Simulation summary

Q: What does rev-vdW-DF2 give for the (110) surface of TiSi [Fm-3m] (10.7 Å film) (remark: doubtful: it includes the strain energy of another functional's geometry)?
A: The surface formation energy is 2.21 J m⁻².

Q: What does GGA-PBE give for the (110) surface of Na2BrF [P4/mmm] (14.0 Å film)?
A: The surface formation energy is -0.07 J m⁻².

Q: What does r2SCAN meta-GGA give for La(Sr) in trigonal SrGe₂ (sublattice concentration 1/9)?
A: The computed highest occupied to lowest unoccupied eigenvalue gap is 0.000 eV.

Task: estimate the GGA-PBE result for V(O)⁰ (site 2 of 4) in orthorhombic HfSn₂GeO₈ [#44] (vs. pure elements, 36 atoms/cell).
Answer: formation energy E_f 4.03 eV

Task: estimate the PET-OMat-S (machine-learned potential) result for V(Hf)⁰ (site 1 of 2) in monoclinic Hf₃ZrN₄ [#8] (vs. pure elements, 40 atoms/cell).
Answer: formation energy E_f 3.53 eV

Q: What does GGA-PBE give for Nb2GaC MAX phase [P63/mmc]?
A: The unit cell dimension a is 3.148 Å and the lattice parameter c is 13.60 Å.
Experimentally, it has a = 3.131 Å (Cr2AlC type).

Q: What does r²SCAN+D3(BJ) give for the (001) facet of alpha-cristobalite-like CO₂ [#92] (d_slab = 8.5 Å)?
A: The surface formation energy is -0.41 J m⁻².

Task: estimate the r2SCAN meta-GGA result for the (110) facet of cristobalite-like GeSe₂ [#122] (d_slab = 14.3 Å).
Answer: computed band gap 1.64 eV
When bulk GeSe2 (amorphous) is measured, the optical gap is 2.2 eV (optical absorption).

Task: estimate the SCAN result for the (010) facet of monoclinic In₂Ga₂AlAs₅ [#8] (d_slab = 8.2 Å).
Answer: electron affinity (EA) 3.89 eV

Task: estimate the HSE06@PBE result for Mg6SeTe5 [Cm].
Answer: computed band gap 3.02 eV

Task: estimate the GGA-PBE result for the (100) facet of polar orthorhombic HfO₂ [#29] (d_slab = 5.2 Å).
Answer: electron affinity (EA) 3.16 eV
In experiments on HfO2 (phase not stated), the electron affinity is 2.5 eV.

Task: estimate the SCC-DFTB+LJ (tight binding) result for a 2D form of C (at an in-plane biaxial strain of +1.5%).
Answer: computed highest occupied to lowest unoccupied eigenvalue gap 0.000 eV